Calculated properties

Calculations on a surface Al atom (bonded to 3 N, and to N of the adsorbate; level with the adsorbate-free surface's top heavy atom; one of 2 alike) beside the adsorbed product of the step N2H4 → NHNH2* + H* (N2H4 dissociates at a bond to H) on clean AlN(10-10) (coverage 1.08 per nm²) with PBEsol ΔSCF on r²SCAN+rVV10 geometries (remark: its lab check passed, but had no case like this; its calibration, in a metal, may not carry over; the product may have lower forms) yield an EB(Al 2p3/2) (adsorbate-free surface E_vac = 0, calibrated to one experimental line) of 77.76 eV.
Calculations on a surface Al atom (bonded to 6 O; 1.6 Å below the adsorbate-free surface's top heavy atom) beside reacted H2S (split into SH (on Al) and H (on O)) on Al2O3(1-102) (α phase, hydroxylated, terminal OH: 4.1 nm⁻², bridging OH: 4.1 nm⁻²) (coverage 0.82 per nm²) with HSE06 ΔSCF on r²SCAN+rVV10 geometries (remark: its lab check passed, but had no case like this; its calibration, in a metal, may not carry over; other products may be lower) yield an EB(Al 2p3/2) (adsorbate-free surface E_vac = 0, calibrated to one experimental line) of 79.18 eV.
With PBEsol ΔSCF on r²SCAN+rVV10 geometries, we obtain for a surface Al atom (bonded to 9 Al, and to Co of the adsorbate; 0.2 Å above the adsorbate-free surface's top heavy atom; one of 3 alike) beside intact adsorbed CoCp(CO)2 on uncovered (111) face of aluminum (coverage 0.91 per nm²) (remark: its lab check passed, but had no case like this; partly dissociated, with a bond stretched by over 18%) a binding energy of the Al 2p3/2 photoemission line (zero at the Fermi level, calibrated using one measured line) of 72.67 eV and an Al 2p3/2 BE shift from the substrate signal of 0.03 eV.